Calculated properties

With r2SCAN+rVV10, we obtain for the reaction As-As + H2 → As-H + H-As of one molecule with one As-As bond in As2Se3 with an amorphous structure (at one 2.54 Å bond picked for a low product, with the attacked As bonded to 2 Se and 1 As, and the leaving As to 2 Se and 1 As at angles of 84° and 114° to the bond, with the molecule beside it, before it reacts) (remark: a learned potential made the glass) a distance between the attacked and leaving As atoms of 2.54 Å, an As(attacked)–H(attacking, from the molecule) distance of 5.72 Å, a H(attacking)–H(transferred) distance of 0.75 Å and an internuclear distance r from the migrating H to the leaving-group As of 5.10 Å.